Simulation summary

Task: estimate the r²SCAN result for a V_O–H complex near the Al₂O₃/cation-terminated In₀.₅Ga₀.₅As(001) interface (0.1 Å into the In₀.₅Ga₀.₅As from interface 1, its upper cation-terminated (001) face against Al₂O₃) (remark: one site in one model; one charge is only metastable; the passivant doesn't stay bonded at the defect; includes a wider rearrangement of the stack; the same calculation in HSE06 missed its lab check).
Answer: transition level above valence band of In0.5Ga0.5As (+3/+1) -0.81 eV